{"compound": "TiTaCu2Ge4", "space_group": "P4mm", "system": "neutral Ta-on-Cu antisite, 32-atom cell", "method": "r2SCAN", "DOS near E_F (about ±0.4 eV) [states/eV per atom]": 0.298}
{"compound": "Y₂CoZn", "space_group": "No. 225", "system": "neutral antisite Co on the Zn sublattice, 32-atom supercell", "method": "r2SCAN", "DOS near E_F (about ±0.4 eV) [states/eV per atom]": 0.618, "DOS spin polarization near E_F [%]": 2.88, "cell spin magnetic moment [μ_B]": 5.595, "maximum site-projected spin moment [μ_B]": 1.549}